First-principles data

When Pd migration by the vacancy mechanism in CuAl2 [I4/mcm] (on Al's site, paired with a vacancy of Al) is calculated with optB86b-vdW on r²SCAN geometries (remark: the same calculation in r2SCAN missed its lab check), the diffusion activation energy at constant vacancy concentration is 0.59 eV.
We ran rev-vdW-DF2 on the reaction of adsorbed hfac with adsorbed HCOOH to give adsorbed Hhfac and adsorbed HCOO on Ru(0001) (Hhfac: hexafluoroacetylacetone (enol), hfac: hexafluoroacetylacetonate) and found that its transition-state O–H bond length for the bond being broken is 1.37 Å, its O-H bond length in the transition state (forming bond) is 1.08 Å, its imaginary frequency of the transition state (magnitude, rigid slab) is 115 cm⁻¹, its net QTAIM charge on the adsorbate in the transition state is -1.57 e and its E_ZPE(TS) − E_ZPE(IS) is -0.06 eV.
When a Bᵢ center in 3C-carborundum [F4̄3m] (+3 charge state, 1 × 10²⁰ defects per cm³, excluding phonon scattering by free carriers) is calculated with HSE06 (partly with r²SCAN force constants) + T-matrix and Boltzmann transport (remark: the same calculation in r2SCAN missed its lab check on dopants that give free carriers; the defect's scattering is probably a little low; may not be converged in the phonon mesh), the lattice thermal conductivity κL at room temperature with the defect modeled as a massless force-constant perturbation is 375 W/(m K).
We ran harmonic transition-state theory on optB88-vdW//rev-vdW-DF2 on the reaction step from Al(CH₃)₃* and RhCl₃* to Al(CH₃)₃Cl* and RhCl₂* on the Rh(111) facet (remark: the same calculation in rev-vdW-DF2 missed its lab check on barriers; close to its periodic image, so may depend on the cell's size; only an estimate, as no saddle converged; further bonds break past the saddle) and found that its log10 of the forward rate constant in s⁻¹ at 200 °C, per site at unit coverages is 3.6, its log10 of the forward rate constant in s⁻¹ at 300 °C, per site at unit coverages is 5.4 and its log10 of the forward rate constant in s⁻¹ at 400 °C, per site at unit coverages is 6.3.
When a Zn atom (bonded to 4 O at 1.93 to 2.06 Å) in amorphous indium zinc oxide with an atomic In:Zn ratio of 1:5 (quenched sample no. 1, free of defects) is calculated with r²SCAN with semicore states (remark: such values missed their lab check; a learned potential made the glass), the QCC C_Q for Zn-67 is 7.8 MHz.
We ran r²SCAN on an O atom (bonded to 2 In and 1 Zn; 3.08 Å from the defect) at interstitial H (charge -1; as H on metal; nearest metals In at 1.8 Å, In at 2.0 Å, Ga at 2.8 Å, Zn at 3.3 Å and Zn at 3.4 Å) in amorphous indium gallium zinc oxide with an atomic ratio of In:Ga:Zn = 4:2:3 (remark: not checked against measurements; a learned potential made the glass; usually not the lowest form at this charge; includes a lasting rearrangement of the glass; without the cell's charged background, about 0.2 eV higher per unit of positive charge; with the core hole its sign may differ) and found that its initial-state contribution to the O 1s binding energy shift from the average over O atoms in the defect-free film is -0.35 eV and its initial-state ΔBE(O 1s) vs. the same atom without the defect is 0.01 eV.
We ran r²SCAN+rVV10 on the reaction PhNMe2 → C8H10N* + H* (by C-H scission; PhNMe2 = N,N-dimethylaniline) on Cu (111), bare (slab cell with a surface area of 0.88 nm²) and found that its dTS(C–H) of the bond cleaved in the reaction is 1.90 Å, its lower limit of the transition-state imaginary frequency is 449 cm⁻¹ and its ZPE correction to ETS (reference: separated reactants) is -0.18 eV.
We ran ωB97M-V//ωB97X-D3(BJ) on the gas-phase dissociative ionization e⁻ + PF3 → PF2 + F⁺ + 2 e⁻ (remark: not checked against measurements) and found that its Eth (thermochemical, 0 K) is 23.08 eV.
When the initial uptake of tricarbonyl(trimethylenemethane)ruthenium after the inhibitor benzotriazole (100 Pa; a layer with a one-molecule gap in each cell wherever it stays) on bare TiN(100) vs. a-SiO₂, σ(OH) = 4.1 nm⁻² (p_precursor = 10 Pa) is calculated with transition-state theory on rev-vdW-DF2//r²SCAN+rVV10 (no better than guessing on published processes) (remark: this method missed its lab check on sticking probabilities; first steps on ideal surfaces, not a film's selectivity; one patch of a glass that a learned potential made; the reference surface relaxed to a lower form; the slab has a lower form; this approach missed its lab check on selectivity; uptake on SiO2 may be too low; uptake on TiN(100) is rough), the log₁₀ of the uptake-rate ratio of TiN(100) to SiO₂ at 150 °C is -27.1 and the log₁₀ of the uptake-rate ratio of TiN(100) to SiO₂ at 250 °C is -22.1.
We ran transition-state theory on HSE06-D3(BJ)//r²SCAN+rVV10 on the reaction O-ZrCl3* + H2O → O-ZrCl2(OH)* + HCl (co-reactant's ligand exchange; following O-H* + ZrCl4 → O-ZrCl3* + HCl; the grafted Zr is bonded to one O and one OH of the surface) on hydroxylated (101) surface of α-cristobalite SiO₂, 4.9 OH nm⁻², all single silanols (lateral cell area of 1.63 nm²) (remark: r2SCAN+rVV10 missed its lab check on barriers; the products lie above the transition state) and found that its lg(r/s⁻¹) per free surface site, gas → TS, 1 Torr, 200 °C is 2.2, its lg(r/s⁻¹) per free surface site, gas → TS, 1 Torr, 300 °C is 2.3, its lg(r/s⁻¹) per free surface site, gas → TS, 1 Torr, 400 °C is 2.5, its log10(k/s⁻¹) from the adsorbed state at 100 °C is 1.3, its log10(k/s⁻¹) from the adsorbed state at 200 °C is 4.0 and its log10(k/s⁻¹) from the adsorbed state at 300 °C is 5.7.
We ran PBEsol (partly with r²SCAN force constants) + T-matrix on a Cl_N center in cubic boron nitride (+1 charge state with 1 unpaired e⁻) (remark: not checked against measurements; the defect's scattering is probably a little low; a weak resonance can come from the cell's size; leaves out scattering by the defect's spin or reorientation; rough, as a distortion around the defect is nearly unstable; rough, as it relaxed to another structure than r2SCAN's; that move may be an artifact of one k-point) and found that its phonon-scattering resonance frequency f_res is 4.3 THz.
When defect complex of an oxygen vacancy and an added fluorine atom near the a-Al₂O₃/a-In₃GaZn₂O₈ heterointerface (in the amorphous Al₂O₃, 1.3 Å away from interface 1) is calculated with r²SCAN (remark: one site in one model; a nearby site is lower; a lower state of another sort isn't counted; a lower structure may be missing; not checked against measurements), the energy change on passivation, atoms exchanged with F₂ molecules, Fermi level at midgap of amorphous In₃GaZn₂O₈ (negative if exothermic) is -4.35 eV and the energy change on passivation from HF, evolving 1/2 H₂, with the Fermi level at midgap of amorphous In₃GaZn₂O₈ (exothermic < 0) is -1.53 eV.
We ran r²SCAN+rVV10 on the reaction N-H* + SiMe3(NC4H8) → N-SiMe3* + pyrrolidine (first ligand exchange) on β-Si₃N₄(0001) bearing 6.0 NH₂ groups and 6.0 NH groups per nm² (lateral cell area of 1.50 nm²) (remark: this method missed its lab check on barriers) and found that its activation barrier relative to the adsorbed state is 1.65 eV, its transition state energy with respect to the isolated reactants is 1.00 eV, its activation energy of the reverse reaction starting from the adsorbed products is 1.70 eV and its overall energy barrier including desorption (largest rise from any state to a later one) is 1.65 eV.
We ran HSE06 on F_O in amorphous In-Ga-Zn-O (In:Ga:Zn = 3:1:2) (replacing O that was bonded to In at 2.10, 2.18, 2.21 and 2.27 Å, Fermi energy at the conduction band edge, with respect to ½F₂ and ½O₂) (remark: a learned potential made the glass; not checked against measurements; one site in one model) and found that its ΔEf (charge +1) is -1.25 eV.
When an isolated Mn⁰–Ga⁰ atom pair (lowest potential curve found, separated-atom asymptote set to zero) is calculated with scalar-relativistic Hartree-Fock (remark: not checked against measurements), the potential energy of interaction with the atoms 2 Å apart is 2.447 eV and the potential energy of interaction with the atoms 2.2 Å apart is 1.175 eV.
We ran r²SCAN+rVV10 on the etch step (*Si)3Si(CH3) + H2O(g) + H2O(g) → (*Si)3Si(OH) + CH4(g) + H2O(g) (H2O replacing CH3, with a second H2O as the proton's relay) on Si(111), with one CH3 on each top Si atom (1.15 nm² cell) (remark: its k-points omit Γ, so the gap may be too wide) and found that its lowest unoccupied eigenvalue of the reacted slab, referenced to the vacuum level, with no gas-phase products present is -2.77 eV.
When a Zrᵢ center in monoclinic zirconium(IV) oxide (charge -1, spin 1/2, about C1 symmetry, nucleus: Zr with 7 O at 2.04 to 2.29 Å, 3.37 Å from the atom with the most spin) is calculated with r²SCAN on HSE06 geometries (remark: not checked against measurements), the CQ(⁹¹Zr) is -27.9 MHz.
We ran a collision-limit estimate on r²SCAN-D4//PBE0-D3(BJ) with Lindemann falloff on the gas-phase reaction Al(C2H5)3 → Al(C2H5)2 + C2H5 (remark: not checked against measurements) and found that its decadic logarithm of the maximum rate coefficient in s⁻¹ at 300 °C in 100 Pa of N₂ is -6.6.
We ran r²SCAN+rVV10 on polar orthorhombic (Pca21) Hf₀.₅Zr₀.₅O₂ with Be on 3.12% of the cation sites and compensating vacancies on 1.56% of the O sites ((001) film, +2% biaxial strain, one Zr₁₆Hf₁₅BeO₆₃ SQS) (remark: not checked against measurements) and found that its εr^S (static, mean) is 24.8, its static dielectric constant normal to the film at fixed strain is 25.9, its average ion-clamped dielectric constant ε∞ is 4.79, its static dielectric tensor component ε11 at fixed strain, with 1 along the long axis a is 20.6, its ε22^S (static) is 28.0 and its static dielectric constant along the polar c axis at fixed strain is 25.9.
When a t-Hf₀.₅Zr₀.₅O₂ (100) slab in vacuum (P42/nmc, 8 cation layers) (indices based on a 3.6 × 3.6 × 5.2 Å unit cell, layered Hf/Zr ordering, 4 adsorbed H₂O per face, 37 Å² surface cell) is calculated with r²SCAN on r²SCAN+rVV10 geometries (remark: the same calculation in r2SCAN+rVV10 missed its lab check), the E_surf (mean of both faces, relative to the crystal and free H2O at 0 K) is -0.5 J m⁻².
We ran r²SCAN on wurtzite AlN co-doped with Li (8.33% of cation sites) and Si (16.7% of cation sites) (stress-free, Al₃₆Si₈Li₄N₄₈ SQS supercell, one configuration, monodomain) (remark: not checked against measurements) and found that its elastic constant C11 is 380 GPa, its elastic constant C12 is 124 GPa, its elastic constant C13 is 95 GPa, its elastic constant C33 is 368 GPa and its elastic constant C44 is 117 GPa.
When an O atom (bonded to 1 In, 1 Ga and 2 Zn; 3.48 Å from the defect) at an O vacancy (charge +2; the missing O was bonded to 2 Ga and 1 Zn; nearest metals Ga at 2.5 Å, Ga at 2.9 Å, Zn at 3.0 Å, Ga at 3.6 Å and In at 3.8 Å) in amorphous InGaZnO4 of low density (4.75 g/cm³) is calculated with r²SCAN (remark: such values missed their lab check; a learned potential made the glass), the electric quadrupole coupling constant C_Q of the O-17 nucleus is 3.44 MHz and the asymmetry ηQ of the quadrupole coupling tensor is 0.46.
When the removal of one surface atom as H2O(g) on surface-fluorinated beta-Ga₂O₃(010) with a rearranged structure and terminal and bridging F, after adsorption of 2.9 × 10¹⁴ HF molecules/cm² (A = 1.37 nm² per surface cell) is calculated with rev-vdW-DF2//r²SCAN+rVV10 (remark: not checked against measurements; a rebuilt layer, which a real surface needn't reach; an upper bound), the lowest removal energy found among the sites, with any ligands supplied by the surface is 1.43 eV.
We ran PBEsol + defect scattering theory on a Siᵢ center in cobalt disilicide [Fm3̄m] (one host Co atom pushed out of its lattice position) (remark: not checked against measurements; less reliable, as a host atom has left its site) and found that its Δρ0/c in the dilute limit is 14.9 μΩ cm per at.%.
We ran PBEsol on r²SCAN geometries on Ru migration by the vacancy mechanism in Ta2AlC [P63/mmc] (on Al's site, paired with a vacancy of Al) (remark: not checked against measurements; the host rearranges differently round the pair and the lone vacancy) and found that its solute–vacancy binding energy (positive = attractive) is -0.03 eV.
We ran ωB97M-V/SMD//B3LYP-D4 on Si–O bond cleavage in SiF₃-OSi(OH)₂F (a cluster model of SiO₂) by HF together with H₃O⁺ in aqueous solution (3 extra explicit H2O, [preassociated etchant] = 1 M, associative mechanism) (remark: this method missed its lab check; the change with temperature is unreliable) and found that its Gibbs free energy barrier at 80 °C (largest rise from the reactants or any preceding minimum) is 53.4 kJ/mol and its per-bond log10 TST rate (rate in s⁻¹) for 1 M preassociated etchant at T = 80 °C is 5.0.
When the gas-phase dissociative electron attachment e⁻ + P(SiH3)3 → P(SiH3)2 + SiH3⁻ is calculated with ωB97M-V//ωB97X-D3(BJ) (remark: not checked against measurements), the Eth (thermochemical, 0 K) is 1.74 eV.
We ran RPBE ΔSCF on r²SCAN+rVV10 geometries on a C atom (in CH3; bonded to 3 H, and to 3 Mo of the surface) of reacted InMe3 (split into CH3In (on Mo) and 2 × CH3 (on Mo)) on Mo(110), with half a layer of O in threefold hollows (2×1) (coverage 0.89 per nm²) (remark: not checked against measurements; other products may be lower) and found that its C 1s binding energy shift with respect to C bound to 3 H and one In in gaseous trimethylindium after addition of the adsorbate-free substrate's work function is -0.40 eV.
We ran LAK on r²SCAN geometries on a Zn atom (bonded to 5 O; 2.24 Å from the defect) at an O vacancy (charge +2; the missing O was bonded to 2 In and 1 Zn; nearest metals Zn at 2.2 Å, In at 2.3 Å, In at 2.7 Å, Zn at 3.2 Å and In at 3.3 Å) in amorphous indium gallium zinc oxide with an atomic ratio of In:Ga:Zn = 5:1:3 (remark: such values missed their lab check; a learned potential made the glass) and found that its QCC C_Q for Zn-67 is -23.5 MHz.
We ran r²SCAN-D4//PBE0-D3(BJ) on the gas-phase reaction W(OtBu)5 → W(OH)(OtBu)4 + Me2C=CH2 (remark: not checked against measurements) and found that its heat of reaction at 298 K (ΔH, negative if exothermic) is 47.3 kJ/mol.
When an Al_Si center in ordered Ge₀.₂₅Si₀.₇₅ [P4̄m2] (ordered alloy, host site 2g (neighbors: 2 × Si, 2 × Ge, ⟨d⟩ = 2.38 Å), μi = μi(pure element)) is calculated with rev-vdW-DF2 with HSE06 band edges (remark: not checked against measurements), the defect formation energy E^f for a mid-gap Fermi level is 0.50 eV and the thermodynamically stable charge state at EF = E_VBM + Eg/2 is -1 e.
We ran PBE0-D4//rev-vdW-DF2 on solid Zr(C15H39N4Si3)(NHtBu) (C15H39N4Si3 has SMILES C[Si](C)(C)[N-]CCN(CC[N-][Si](C)(C)C)CC[N-][Si](C)(C)C) (molecular crystal, space group Cc, 2 formula units per primitive cell, an ordered model of a disordered crystal) (remark: the same calculation in rev-vdW-DF2 missed its lab check on differences between like compounds) and found that its electronic sublimation energy (no vibrational corrections) is 115.8 kJ/mol, its heat of sublimation at 298 K (approximated as static energy − 2RT) is 110.9 kJ/mol and its DFT-D4 dispersion term in the electronic sublimation energy is 141.9 kJ/mol.